Computed values

With MS1, we obtain for a neutral niobium antisite on the palladium site (site 2 of 5) in AuNbPd14 (P4/mmm) (pure-element reservoirs, 32-atom supercell) (remark: doubtful: it includes the strain energy of another functional's geometry) a formation energy of -1.63 eV.
With r²SCAN+SOC, we obtain for zinc replacing gallium in Ga3LaRu2 (P6/mmm) (sublattice concentration 1/18) a DOS near E_F (about ±0.4 eV) of 0.759 states/eV per atom.
With r²SCAN+rVV10, we obtain for indium replacing aluminum in Al2Co3Mo (P4/mmm) (doped with 12.5% indium) a DOS near E_F (about ±0.4 eV) of 0.547 states/eV per atom.
Calculations on Zr substituting for Sc (site 1 of 2) in Sc3Te4 (Cmmm) (1 in 12) with HSE06 yield a ΔE_sub of 1.14 eV.
Calculations on the (100) GeSc5Se5 surface (C2/m) (film thickness 5.7 Å) with r²SCAN+SOC (remark: doubtful: it includes the strain energy of another functional's geometry) yield a surface energy per unit area of 1.38 J/m2.
Calculations on the (10-11) surface of Ru2Pt3 (R-3m) (9.4 Å film) with HSE06 yield a work function φ of 5.09 eV.
With PBEsol+DMFT, we obtain for cobalt replacing bismuth in Bi2GeTe4 (R-3m) (sublattice concentration 1/8) a maximum PM-phase persistent d-shell moment of 0.116 μ_B and a largest equal-time local magnetic moment of any d shell of 1.323 μ_B.
With rev-vdW-DF2, we obtain for S2Sn6Te7 (P1) an E_f of -0.26 eV atom⁻¹.
With HISS, we obtain for WC-type hafnium monosulfide (P-6m2) a DOS near E_F (about ±0.4 eV) of 0.054 states/eV per atom.
With HSE06, we obtain for the (100) Al2HfTi2 surface (P4/mbm) (film thickness 3.7 Å) (remark: doubtful: it includes the strain energy of another functional's geometry) a surface energy per unit area of 2.16 J/m2.
Calculations on Al2NbTa2W3 (C2) with rev-vdW-DF2 (remark: doubtful: it includes the strain energy of another functional's geometry) yield an E_f of -0.09 eV atom⁻¹.
With AM05, we obtain for a (110) thin film of Ca4MgSr (around 8 Å in thickness, indices relative to the ordered structure's axes, outermost Ca exchanged for La) a DOS near E_F (about ±0.2 eV) of 1.461 states/eV per atom.
With PBEsol, we obtain for the (010) surface of CaNb2O6 (C2/m) (3.8 Å film) a calculated direct band gap of 3.350 eV.
With r²SCAN+D3(BJ)-ATM, we obtain for the (100) Be2P2Ra surface (I4/mmm) (film thickness 11.3 Å) a surface energy per unit area of 0.93 J/m2.
With PBEsol, we obtain for a neutral tellurium vacancy (site 5 of 6) in SeTe6Zn7 (R3m) (pure-element reservoirs, 42-atom supercell) a formation energy of 3.16 eV.
Calculations on a (11-20) thin film of CoNbRu (ca. 8 Å thick, outermost cobalt exchanged for aluminum) with PBEsol yield a work function φ of 4.32 eV.
With HSE12, we obtain for cadmium replacing indium (next to 11 Au and 1 In) in Au8In3 (C2/m) (sublattice concentration 1/9) a DOS near E_F (about ±0.4 eV) of 0.223 states/eV per atom.
With PET-OMat-S (machine-learned potential), we obtain for a neutral As vacancy (site 2 of 5) in In3Ga3PAs5 (Pm) (24-atom cell, from the pure elements) a formation energy of 2.58 eV.
Calculations on CsOsF6 (cesium hexafluoroosmate(V)) (R-3m) with AM05 yield a V/N of 20.0 Å^3/atom.
Calculations on the (10-10) AuCa6Sb2 surface (P-62m) (film thickness 7.1 Å) with r²SCAN+SOC yield a work function φ of 2.88 eV.
With GAM, we obtain for Sb6S2Te7 (C2/m) a directionally averaged hole effective mass (harmonic mean) of 0.686 mₑ.
With PBEsol, we obtain for the (010) In3IrRh2 surface (Cmmm) (film thickness 6.6 Å) a work function φ of 4.69 eV.
Calculations on YScPd2 (P4/mmm) with PBEsol yield a min. optical phonon freq. at Γ (imag. as negative) of 90.87 cm^-1.
Calculations on a sheet of WMoS3Te (Cm) (2 layers) with r²SCAN+D3(BJ) (remark: doubtful) yield an IP of 5.99 eV.
With r2SCAN, we obtain for Mg substituting for Sb in LiCu2SbSe4 (I-42m) (1 in 4) an a-axis length of 5.688 angstrom, a unit-cell edge length c of 11.47 angstrom, a mean dopant–neighbour distance over the 4 closest atoms of 2.548 angstrom and a relative change in mean atomic volume of -1.317 %.
With HSE06, we obtain for HgSe3Te3Zn5 (Cm) a calculated largest spacing between adjacent energy levels near the Fermi level of 1.426 eV and a calculated gap between the highest occupied and lowest unoccupied levels of 1.426 eV.
With HSE06, we obtain for Te substituting for Br (next to 3 Pb) in a sheet of CaPb2Br6 (1 in 18) a calculated largest spacing between adjacent energy levels near the Fermi level of 2.342 eV, a calculated gap between the highest occupied and lowest unoccupied levels of 1.042 eV, a net spin magnetic moment per cell of 1 μ_B and a largest on-site spin moment of 0.568 μ_B.
Calculations on the (010) AsBa2GaSn surface (P2_1/m) (film thickness 6.9 Å) with r2SCAN (remark: doubtful: the gap is so narrow that the bands may be crossed or inverted) yield a calculated band gap of 0.04 eV.
With HSEsol, we obtain for neutral hydrogen in an interstitial position in Mo3S6Se2W (Imm2) (24 atoms per supercell) a calculated gap between the highest occupied and lowest unoccupied levels of 0.000 eV.
Calculations on Nb3Te4 (P6_3/m) with OFR2 yield a calculated band gap of 0.00 eV. Experimentally, it has a band gap of 0 eV (Nb3Te4 type, a metal, no gap).
With PBEsol, we obtain for a (110) film of CuGaTe2 (about 8 Å thick, with Se for the outermost Te) an IP of 4.93 eV.
With r2SCAN, we obtain for a neutral indium antisite on the zinc site in AlInO4Zn (Cmcm) (28 atoms per supercell) a calculated largest spacing between adjacent energy levels near the Fermi level of 1.992 eV and a calculated gap between the highest occupied and lowest unoccupied levels of 0.000 eV.